1. baddeleyite-type HfO2, fluorine-titanium pair (F_O–Ti_Hf), charge 0, spin 1/2, on the O site with 3 Hf at a mean 2.08 Å, about C1 symmetry, nucleus: F with 2 Hf at 2.12 to 2.24 Å and 1 Ti at 2.21 Å, part of the defect, 2.21 Å from the atom with the most spin: PBEsol on HSE06 geometries (remark: in a test radical the isotropic part was over 25% off the all-electron value) a_iso(¹⁹F) -4.47 MHz, anisotropic hf coupling A_aniso of ¹⁹F (A∥ = A_iso + 2A_aniso) 14.1 MHz